First-principles data

## Pt2Pd3Mn (C2, monoclinic)
BLYP results
remark: not the ground state
near-Fermi-level density of states (DOS, window half-width ≈ 0.4 eV): 1.083 states/eV per atom
DOS spin polarization near E_F: 20.29 %
largest on-site spin moment: 3.855 μB